DFT results

* Ni$_2$O$_4$PdPt (space group C2/m, No. 12), +2.4% biaxial strain in the (100) plane, other dimensions held: LDA calculated band gap 0.0 eV